Calculations on a surface Zr atom (bonded to 6 O, and to N of the adsorbate; 1.0 Å below the adsorbate-free surface's top heavy atom) beside the adsorbed product of the step O-H* + O-Hf(C5H5)(NMe2)2* → (O)2Hf(C5H5)(NMe2)* + HNMe2 (earlier: HfCp(NMe2)3 binds at O-H and loses NMe2 as HNMe2) on ZrO₂(001) (monoclinic, hydroxylated, bridging OH at 7.5 nm⁻²) (coverage = 0.93/nm2) with HSE06 ΔSCF on r2SCAN+rVV10 geometries (remark: its lab check passed, but had no case like this; the product may have lower forms; less sure for a transition metal in a compound) yield a core-level Zr 3d5/2 binding-energy shift (relative to the substrate's own line) of -0.09 eV.